Computed values

Task: estimate the DD-r2SCAN result for Na substituting for Hf in baddeleyite-type hafnium oxide (M_tot = 0 μ_B at q = -1, M_tot = 1 μ_B at q = -2) (remark: one charge is never the lowest (negative U); from an extrapolated curve; such values missed their lab check).
Answer: structural relaxation energy of the q = -1 state from the atomic positions of the q = -2 state 2.92 eV